DFT results

HSE06+BSE run on HfO₈Sn₃ (P4̄m2, No. 115), at p = 2.5 GPa finished: refractive index at 589 nm with excitons = 1.955
HSE06+BSE run on F₆SrZn₂ (C2/m, No. 12), ε_biax = +2.4% in the (001) plane, all other strains zero finished: binding energy of the lowest direct exciton = 1.939 eV, energy of the lowest bright exciton = 5.465 eV, refractive index at 589 nm with excitons = 1.519
PBEsol run on LuMgNO (P4/mmm, No. 123) finished: mean electron effective mass = 0.17 electron masses
PBEsol+DMFT run on MnO₂Se₂Sr₂Zn (Cm, No. 8) finished: largest lasting moment of a d shell in the paramagnet = 4.775 μB, largest instantaneous moment of a d shell = 4.799 μB
BEEF-vdW run on S₅SeSn₂V (P3m1, No. 156) (remark: doubtful: it relaxed to a cell whose proportions differ from the given one's by over 8%) finished: calculated band gap = 0.00 eV
PET-MAD-S 1.6 (machine-learned potential) run on SiTiZr (P4/nmm, No. 129) finished: bulk modulus = 112 GPa
r2SCAN run on In3SbS3 (Cm) (remark: without LO-TO splitting) finished: highest zone-center phonon frequency = 340 cm⁻¹
HSE06 run on BaSrNBr (R3m) finished: calculated smallest direct gap = 2.800 eV
HSE06 run on GaSc₃ (Pm3̄m, No. 221) finished: volume = 21.4 Å³ per atom
PBEsol run on BaTiO3 (Amm2) finished: lowest optical phonon at the zone centre (negative if imaginary) = -72.82 cm⁻¹, mean electronic relative permittivity = 6.054, long-wavelength refractive index (mean over directions) = 2.461 [measured: refractive index 2.395 (orthorhombic, at 589 nm, least principal value); BaTiO3 (P4mm): electronic permittivity 5.76 (approximate, square of visible refractive index 2.4)]
r2SCAN+D3(BJ) run on InGa3Te2S2 (P3m1) finished: lattice constant a = 3.892 Å, lattice constant c = 16.41 Å, density = 4.964 g/cm³, mean distance to the nearest neighbour = 2.515 Å, shortest distance from S to its first shell of neighbours = 2.426 Å, longest distance from S to its first shell of neighbours = 2.429 Å
r2SCAN run on Nb2IrCu (P4/mmm) finished: density = 11.86 g/cm³, mean distance to the nearest neighbour = 2.779 Å, lattice constant a = 2.827 Å, lattice constant c = 7.733 Å, mean distance from the Cu site to its 12 nearest neighbours = 2.799 Å
MACE-MPA-0 (machine-learned potential) run on GdI₆In₂Rb (R3, No. 146) finished: elastic constant C44 = 3.42 GPa, Poisson's ratio (Hill average) = 0.394, longitudinal speed of sound in a polycrystal = 1.641 km/s, transverse speed of sound in a polycrystal = 0.687 km/s, elastic Debye temperature = 62.43 K
PBEsol run on NbRhPtAg (I-4m2) (remark: without LO-TO splitting) finished: highest zone-center phonon frequency = 200 cm⁻¹
r2SCAN run on Al₅As₅InP (Pmm2, No. 25), at p = 2 GPa finished: longest distance from P to its first shell of neighbours = 2.522 Å, change in volume = -2.485 %
RPA@r2SCAN run on C11b Ni₂Ta (remark: doubtful: it includes the strain energy of another functional's geometry) finished: formation energy = -0.29 eV per atom